Simulation summary

[PBEsol ΔSCF on r²SCAN+rVV10 geometries] bare (0001)-oriented β-Si3N4 surface, Br atom (bonded to Si of the surface) of reacted HBr (split into Br (on Si) and H (on N)), coverage 0.67 per nm² (remark: its lab check passed, but had no case like this; the surface is metastable, as it has a lower form; other products may be lower): core-level Br 3d5/2 binding energy (from the vacuum level of the adsorbate-free surface, calibrated to one measured line) = 75.05 eV
[r²SCAN ΔSCF on r²SCAN+rVV10 geometries] adsorbate-free Cu(111), Br atom (bonded to B, and to Cu of the surface; one of 3 alike) of intact adsorbed BBr3, coverage 1.14 per nm² (remark: its lab check passed, but had no case like this; at best metastable, as a reacted form is lower): core-level Br 3d5/2 binding energy (from the Fermi level, calibrated to one measured line) = 69.34 eV
[RPBE ΔSCF on r²SCAN+rVV10 geometries] adsorbate-free Ru(0001), Br atom (bonded to 3 Ru of the surface) of reacted HBr (split into Br (on Ru) and H (on Ru)), coverage 0.99 per nm² (remark: other products may be lower): core-level Br 3d5/2 binding energy (from the Fermi level, calibrated to one measured line) = 69.41 eV